Calculated properties

According to HSE06, interstitial H near the orthorhombic Hf0.5Zr0.5O2(100)/amorphous SiO2 interface (z = 2.8 Å into a-SiO2 (z = 0 at interface 2), nearest bonded atoms 1 O at q = +1, 1 Si and 1 Zr at q = -1) (remark: one site in one model; a metastable level; its depth differs with its charge; this method missed its lab check) has a trap level E_t(+1/0) referenced to E_V of orthorhombic Hf0.5Zr0.5O2 of 5.09 eV, a transition level below conduction band of orthorhombic Hf0.5Zr0.5O2 (+1/0) of 0.48 eV, an E_t − E_v (+1/0), a-SiO2 of 5.61 eV, a trap level (+1/0) below E_C of a-SiO2 of 1.87 eV, a trap level E_t(0/-1) referenced to E_V of orthorhombic Hf0.5Zr0.5O2 of 2.34 eV and a transition level below conduction band of orthorhombic Hf0.5Zr0.5O2 (0/-1) of 3.22 eV.